Computed values

In₂SbAs (P4̄m2, #115); DFT-LDA; ΔH_mix relative to InAs (F4̄3m) and InSb (F4̄3m): 21.12 meV per atom